{"formula": "Co-Ni-Al compound CoNi2Al3", "sg": "C2/m", "xc": "revPBE", "remark": "doubtful: it includes the strain energy of another functional's geometry", "configurational energy (P21/m ordering taken as zero) [meV per atom]": 9.174}
{"formula": "Ta3VC4 (tantalum vanadium carbide)", "sg": "Cmmm", "xc": "SevenNet-0 (machine-learned potential)", "configurational energy (P21/m ordering taken as zero) [meV per atom]": 16.26}